First-principles data

gallium(III) antimonide (F-43m, no. 216), in tension along [211], other stresses relaxed by RPBE (remark: the same calculation in r2SCAN missed its lab check) -> ideal tensile strength (first peak of the true stress) 7.33 GPa
cobalt disilicide (Fm-3m, no. 225), fluorite-type structure, in tension along [211], other stresses relaxed by RPBE (remark: the same calculation in r2SCAN missed its lab check; in r2SCAN an instability sets in before the peak) -> ideal tensile strength (first peak of the true stress) 26.4 GPa
zinc telluride (F-43m, no. 216), in tension along [111], other stresses relaxed by RPBE (remark: the same calculation in r2SCAN missed its lab check) -> ideal tensile strength (first peak of the true stress) 5.13 GPa
InP (F-43m), ordered alloy with Mg on 1 of 8 In sites, neutral In7MgP8 cell of symmetry F-43m, in tension along [111], other stresses relaxed by HSE06 on r2SCAN geometries (remark: not checked against measurements; a rough estimate, from a coarse k-mesh; earlier instabilities weren't tested) -> ideal tensile strength (estimated at r2SCAN's peak strain) 12.2 GPa